First-principles data

Compound & Space group & Functional & Formation energy [eV/atom] \\
\hline
Y3Pt2Ge4 & #12 & r2SCAN & -1.05 \\
CaCuScS3 & #11 & r2SCAN & -1.81 \\
NaTl2US4 & #10 & r2SCAN+rVV10 & -1.16 \\
TiAlSb & #139 & r2SCAN & -0.38 \\